DFT results

r²SCAN predicts that the (112̄1) surface plane of hexagonal Ga3 Pd2 Sr1 [P6/mmm] (remark: on (11−21), S next to Sr, H to Pd) has an energy barrier for H₂S dissociation from the molecularly adsorbed state (r²SCAN) of 0.31 eV and an ETS for H₂S dissociation in r2SCAN of -0.192 eV.

r²SCAN predicts that the (112̄1) surface plane of hexagonal Pd2 Sr1 Zn3 [P6/mmm] (remark: on (11−21), S next to Sr, H to Pd) has an energy barrier for H₂S dissociation from the molecularly adsorbed state (r²SCAN) of 0.19 eV and an ETS for H₂S dissociation in r2SCAN of -0.374 eV.

r²SCAN gives the (111) surface of FePd6Au [Fm-3m] (remark: on the FePd3 side of (111), S next to Fe and Pd, H to Pd) an energy barrier for H₂S dissociation from the molecularly adsorbed state (r²SCAN) of 0.00 eV, an ETS for H₂S dissociation in r2SCAN of -0.778 eV and a r2SCAN final-state (FS) energy of H₂S split into neighbouring adsorbates of -1.70 eV.

r²SCAN gives the (112) surface plane of tetragonal Pd5 Si1 Sn1 [P4/mmm] (remark: on (112), nearest to Pd) an energy barrier for H₂S dissociation from the molecularly adsorbed state (r²SCAN) of 0.12 eV, an ETS for H₂S dissociation in r2SCAN of -0.77 eV and a r2SCAN final-state (FS) energy of H₂S split into neighbouring adsorbates of -1.29 eV.

r²SCAN gives the (121) surface plane of tetragonal Co4 Pt1 [I4/m] (remark: on (121), nearest to Co) an energy barrier for H₂S dissociation from the molecularly adsorbed state (r²SCAN) of 0.32 eV and an ETS for H₂S dissociation in r2SCAN of -0.327 eV.

r²SCAN gives the (110) surface of Pd4ZnIn3 [P4/mmm] (remark: on (110), next to Pd) an energy barrier for H₂S dissociation from the molecularly adsorbed state (r²SCAN) of 0.29 eV, a r2SCAN final-state (FS) energy of H₂S split into neighbouring adsorbates of -0.77 eV and an ETS for H₂S dissociation in r2SCAN of -0.036 eV.

r²SCAN gives the (111̄) surface plane of monoclinic Fe3 Pt7 [C2/m] (remark: on (11−1), S next to Fe, H to Pt) an energy barrier for H₂S dissociation from the molecularly adsorbed state (r²SCAN) of 0.10 eV.

r²SCAN gives the (001) surface plane of tetragonal B1 Ni2 [I4/mcm] (remark: on (001), next to Ni) an energy barrier for H₂S dissociation from the molecularly adsorbed state (r²SCAN) of 0.08 eV, an ETS for H₂S dissociation in r2SCAN of -0.51 eV and a r2SCAN final-state (FS) energy of H₂S split into neighbouring adsorbates of -1.37 eV.